Calculations on an O atom (bonded to 2 In and 1 Ga; 2.96 Å from the defect) at an O vacancy holding one H (charge +1; as H on metal; the missing O was bonded to 2 In and 1 Zn; nearest metals In at 2.1 Å, Zn at 2.5 Å, In at 2.6 Å, Zn at 2.9 Å and Zn at 3.7 Å) in amorphous InGaZnO4 of low density (4.75 g/cm³) with HSE06 on r2SCAN geometries (remark: such values missed their lab check; a learned potential made the glass) yield a ¹⁷O quadrupolar coupling constant C_Q of 6.56 MHz.